Simulation summary

Formula & Symmetry & Case & Method & Remark & Result & measured \\
\hline
chalcopyrite zinc silicon diphosphide & - & - & CHGNet 0.3.0 (machine-learned potential) & - & shear modulus (VRH average) 15.23 GPa; Young's modulus E in the Hill approximation 41.77 GPa; elastic modulus C$_{11}$ 67.83 GPa; elastic modulus C$_{12}$ 50.42 GPa; elastic modulus C$_{13}$ 46.45 GPa; elastic modulus C$_{33}$ 66.19 GPa & - \\
monoclinic Hf$_3$TiN$_2$ & Cc & - & PET-OMat-S (machine-learned potential) & - & shear modulus (VRH average) 110.4 GPa; Young's modulus E in the Hill approximation 276.8 GPa & - \\
tetragonal Ba$_2$RuPbO$_6$ & P4/mmm & - & MACE-MPA-0 (machine-learned potential) & - & shear modulus (VRH average) 57.16 GPa; Young's modulus E in the Hill approximation 144.1 GPa; elastic modulus C$_{11}$ 187.8 GPa; elastic modulus C$_{12}$ 60.60 GPa; elastic modulus C$_{13}$ 59.55 GPa; elastic modulus C$_{33}$ 168.3 GPa & - \\
α-manganous sulfide & Fm$\bar{3}$m & - & LDA & not the ground state; doubtful & shear modulus (VRH average) 60.40 GPa; Young's modulus E in the Hill approximation 144.5 GPa; elastic modulus C$_{11}$ 228.7 GPa; elastic modulus C$_{12}$ 4.42 GPa; elastic modulus C$_{44}$ 38.88 GPa; Poisson's ratio (Voigt–Reuss–Hill average) 0.196 & C11 143 GPa (NaCl structure), C12 74 GPa (NaCl structure), C44 52 GPa (NaCl structure) \\
tetragonal NiCuAl$_2$ & P4/mmm & - & MACE-MPA-0 (machine-learned potential) & - & shear modulus (VRH average) 50.84 GPa; Young's modulus E in the Hill approximation 136.8 GPa; elastic modulus C$_{11}$ 182.1 GPa; elastic modulus C$_{12}$ 128.6 GPa; elastic modulus C$_{13}$ 136.2 GPa; elastic modulus C$_{33}$ 162.5 GPa & - \\
hexagonal WMoTe$_4$ & P$\bar{6}$m2 & - & rev-vdW-DF2 & - & shear modulus (VRH average) 32.13 GPa; Young's modulus E in the Hill approximation 76.15 GPa; elastic modulus C$_{11}$ 129.8 GPa; elastic modulus C$_{12}$ 28.42 GPa; elastic modulus C$_{13}$ 11.88 GPa & - \\
orthorhombic InAlAsSb & Pmm2 & - & GGA-PBEsol & - & shear modulus (VRH average) 27.22 GPa; Young's modulus E in the Hill approximation 70.00 GPa & - \\
beta-indium(II) selenide & - & - & PET-OMat-S+D3(BJ) (machine-learned potential) & - & shear modulus (VRH average) 14.27 GPa; Young's modulus E in the Hill approximation 36.55 GPa; elastic modulus C$_{11}$ 61.26 GPa; elastic modulus C$_{12}$ 22.18 GPa; elastic modulus C$_{13}$ 13.06 GPa; elastic modulus C$_{33}$ 39.61 GPa & - \\
rhombohedral PbB$_2$GeO$_6$ & R$\bar{3}$ & - & MACE-MPA-0 (machine-learned potential) & - & shear modulus (VRH average) 54.04 GPa; Young's modulus E in the Hill approximation 140.9 GPa; elastic modulus C$_{11}$ 263.8 GPa; elastic modulus C$_{12}$ 77.98 GPa; elastic modulus C$_{13}$ 83.24 GPa; elastic modulus C$_{33}$ 126.9 GPa & - \\
orthorhombic NiIr & Imma & - & MACE-MPA-0 (machine-learned potential) & - & shear modulus (VRH average) 128.7 GPa; Young's modulus E in the Hill approximation 335.4 GPa; max. Γ phonon freq. (computed cell) 222.2 cm⁻¹; ΔE vs. P4/mmm order 0.139 meV/atom; Poisson's ratio (Voigt–Reuss–Hill average) 0.303; aggregate compressional wave velocity V$_P$ 5.319 km/s & - \\
rhombohedral Ga$_4$AlIn$_3$P$_8$ & R3m & - & MACE-MPA-0 (machine-learned potential) & - & shear modulus (VRH average) 37.73 GPa; Young's modulus E in the Hill approximation 97.17 GPa; elastic modulus C$_{11}$ 129.6 GPa; elastic modulus C$_{12}$ 50.89 GPa; elastic modulus C$_{13}$ 45.73 GPa; elastic modulus C$_{33}$ 143.8 GPa & - \\
tetragonal BaCaFe$_2$O$_6$ & P4/mmm & - & SevenNet-l3i5 (machine-learned potential) & - & shear modulus (VRH average) 55.77 GPa; Young's modulus E in the Hill approximation 144.5 GPa; elastic modulus C$_{11}$ 182.9 GPa; elastic modulus C$_{12}$ 91.25 GPa; elastic modulus C$_{13}$ 82.30 GPa; elastic modulus C$_{33}$ 181.9 GPa & - \\
orthorhombic Zr$_2$SnGeO$_8$ & Cmm2 & - & MACE-MPA-0 (machine-learned potential) & - & shear modulus (VRH average) 87.86 GPa; Young's modulus E in the Hill approximation 227.1 GPa; Poisson's ratio (Voigt–Reuss–Hill average) 0.292; aggregate compressional wave velocity V$_P$ 7.261 km/s; transverse sound velocity v$_t$ of the polycrystalline aggregate 3.933 km/s; θ$_D$ from elastic constants 567.2 K & - \\
orthorhombic Cs$_2$Cu$_2$Br$_5$I & Fmm2 & - & PET-OMat-S (machine-learned potential) & - & shear modulus (VRH average) 5.29 GPa; Young's modulus E in the Hill approximation 13.64 GPa; Poisson's ratio (Voigt–Reuss–Hill average) 0.288; aggregate compressional wave velocity V$_P$ 2.008 km/s; transverse sound velocity v$_t$ of the polycrystalline aggregate 1.095 km/s; θ$_D$ from elastic constants 111.6 K & - \\
Ca₂LaRuO₆ & No. 148 & using the Ba₂LaRuO₆ cell parameters & MACE-MPA-0 (machine-learned potential) & - & shear modulus (VRH average) 41.04 GPa; Young's modulus E in the Hill approximation 99.09 GPa; elastic modulus C$_{11}$ 116.4 GPa; elastic modulus C$_{12}$ 35.13 GPa; elastic modulus C$_{13}$ 20.62 GPa; elastic modulus C$_{33}$ 122.2 GPa & - \\
trigonal GaAlAs$_2$ & P3m1 & - & GFN1-xTB (tight binding) & - & shear modulus (VRH average) 29.42 GPa; Young's modulus E in the Hill approximation 76.10 GPa; elastic modulus C$_{11}$ 104.6 GPa; elastic modulus C$_{12}$ 46.41 GPa; elastic modulus C$_{13}$ 31.65 GPa; elastic modulus C$_{33}$ 124.2 GPa & - \\